Relaxed structures from a DFT study of the reaction SiH4* → SiH3* + H* on Mo(321) precovered with 10.8 F per nm²

They can include metastable forms and reference structures, such as a clean host or a free molecule. Learned potentials proposed many of the starting structures, and made any amorphous part.

A slab (F12Mo66), relaxed in rev-vdW-DF2 with the first 30 atoms held:
78
Lattice="9.9571 0 0 -1.9914 11.1768 0 0 0 25" pbc="T T F"
Mo 0 0 6
Mo 7.966 1.863 6
Mo 5.974 3.726 6
Mo 3.983 5.588 6
Mo 1.991 7.451 6
Mo 0 9.314 6
Mo 2.987 0.532 6.841
Mo 0.996 2.395 6.841
Mo 8.961 4.258 6.841
Mo 6.97 6.121 6.841
Mo 4.978 7.983 6.841
Mo 2.987 9.846 6.841
Mo 5.974 1.065 7.683
Mo 3.983 2.927 7.683
Mo 1.991 4.79 7.683
Mo 0 6.653 7.683
Mo 7.966 8.516 7.683
Mo 5.974 10.379 7.683
Mo 8.961 1.597 8.525
Mo 6.97 3.46 8.525
Mo 4.978 5.322 8.525
Mo 2.987 7.185 8.525
Mo 0.996 9.048 8.525
Mo -0.996 10.911 8.525
Mo 3.983 0.266 9.366
Mo 1.991 2.129 9.366
Mo 0 3.992 9.366
Mo 7.966 5.854 9.366
Mo 5.974 7.717 9.366
Mo 3.983 9.58 9.366
Mo 6.984 0.81 10.214
Mo 4.996 2.676 10.209
Mo 3.01 4.54 10.208
Mo 1.021 6.409 10.2
Mo -0.977 8.257 10.212
Mo 6.986 10.119 10.218
Mo 0.047 1.31 11.063
Mo 8.004 3.181 11.062
Mo 6.003 5.056 11.116
Mo 4.018 6.913 11.1
Mo 2.029 8.783 11.069
Mo 0.051 10.62 11.089
Mo 1.008 3.74 11.835
Mo 4.998 0.007 11.87
Mo 3 1.881 11.857
Mo 8.959 5.594 11.87
Mo 6.966 7.468 11.892
Mo 4.992 9.304 11.874
Mo 7.953 0.446 12.719
Mo 3.975 4.183 12.743
Mo 1.927 6.045 12.683
Mo 7.94 9.788 12.75
Mo 5.96 2.318 12.773
Mo -0.026 7.909 12.754
Mo 0.985 1.206 13.48
Mo 8.997 2.927 13.456
Mo 7.063 4.901 13.483
Mo 1.072 10.499 13.545
Mo 3.038 8.573 13.57
Mo 4.828 6.658 13.665
Mo 1.946 3.421 14.34
Mo 0.051 5.322 14.348
Mo 8.048 7.191 14.309
Mo 5.982 9.059 14.327
Mo 3.986 1.525 14.372
Mo 4.026 10.925 14.377
F 7.1 3.125 14.654
F 4.047 4.959 14.718
F 1.133 8.729 14.676
F -0.88 10.648 14.665
F 6.316 5.883 15.207
F 3.729 7.521 15.265
F 7.282 8.427 15.793
F 5.237 0.888 15.905
F 3.093 2.584 15.88
F 1.141 4.506 15.899
F -0.741 6.431 15.878
F 5.209 10.181 15.89
